1. interstitial hydrogen in amorphous indium tungsten oxide (In:W = 5:1), Fermi level at the conduction band minimum, against ½H2: HISS (remark: a learned potential made the glass; not checked against measurements; single trapped electrons weren't searched, and may be lower in hybrids) standard deviation over samples of the lowest formation energy among all sites, charge +1 0.19 eV, sample-to-sample standard deviation of the defect formation energy at the lowest-energy site (q = -1, only hydride configurations counted at q = -1) 0.05 eV